tetragonal GaAuMg2Sr(100) in I4mm, 8.9 Å thick
functional: HSE06
remark: doubtful: it includes the strain energy of another functional's geometry
surface formation energy: 0.84 J/m2

rhombohedral CuCs5Sb2(11-20) in R-3m, 15.9 Å thick
functional: r²SCAN
surface formation energy: 0.26 J/m2

tetragonal Pd6LaTe2(100) in I4mm, 8.2 Å thick
functional: r²SCAN
surface formation energy: 0.92 J/m2

orthorhombic Cd5S3SeTe(010) in Imm2, 4.3 Å thick
functional: PET-OMat-S+D3(BJ) (machine-learned potential)
surface formation energy: 0.41 J/m2

Sc2ZnN in Cmcm, (001) surface, 8.8 Å film
functional: r²SCAN
surface formation energy: 1.48 J/m2

orthorhombic ordered PbSe0.4Te0.6(100) in Immm, 6.7 Å thick
functional: PBEsol
remark: doubtful: the cells may differ in a second way, such as a distortion that only some of them made, so their differences needn't come from the stated change
surface formation energy: 0.48 J/m2

MnRu5Ga4 in P4/mmm, (110) surface, 8.4 Å film
functional: r2SCAN+rVV10
remark: doubtful: it includes the strain energy of another functional's geometry
surface formation energy: 2.32 J/m2

tetragonal CuRuNb(110) in I4mm, 11.4 Å thick
functional: BEEF-vdW
remark: doubtful: it includes the strain energy of another functional's geometry
surface formation energy: 1.99 J/m2

rhombohedral potassium hydrosulfide(11-20) in R3m, 12.3 Å thick
functional: MACE-MPA-0 (machine-learned potential)
surface formation energy: 0.23 J/m2

CoNiB in Fdd2, (010) surface, 6.9 Å film
functional: PBEsol
surface formation energy: 2.65 J/m2

trigonal Hf3ZrC2Sn2(11-20) in P3m1, 8.3 Å thick
functional: HISS
remark: doubtful: it includes the strain energy of another functional's geometry
surface formation energy: 2.22 J/m2

tetragonal InAu3Sb2(110) in I4/mmm, 11.2 Å thick
functional: r²SCAN
surface formation energy: 0.46 J/m2